At the DFT-LDA level, a neutral P-on-In antisite in InAlP2 in P-4m2 (32-atom cell, from the pure elements) (remark: doubtful: it includes the strain energy of another functional's geometry) shows an energy of formation of 2.25 eV.

At the GGA-PBEsol level, a neutral Se vacancy (next to 4 Pb and 2 Sn) in PbSnSeTe in Pmm2 (32-atom cell, from the pure elements) shows an energy of formation of 2.06 eV.